DFT results

titanium(IV) oxide (TiO2) (space group I4_1/amd, tetragonal), anatase structure, in tension along [100], other stresses relaxed; r²SCAN (remark: past the first instability in r2SCAN); min. Ti-O distance at max. stress (neighbors defined at zero strain): 1.76 angstrom; d_max(Ti–O) at peak stress over pairs that are neighbors at zero strain: 2.33 angstrom